First-principles data

CO2 (Pnma) (at 0.5 GPa) was studied in r2SCAN, where its hole mass (harmonic mean over directions) equals 3.943 m_e.